DFT results

Q: What does r2SCAN on an unrelaxed geometry taken from a crystal give for gaseous Cr(C8H11)2 (C8H11 has SMILES CC1(C)C=C[CH-]C=C1) (from the P212121 structure with 4 formula units per primitive unit cell)?
A: The S = 0 − S = 1 energy difference is 130 kJ/mol and the S = 2 − S = 1 energy difference is 219 kJ/mol.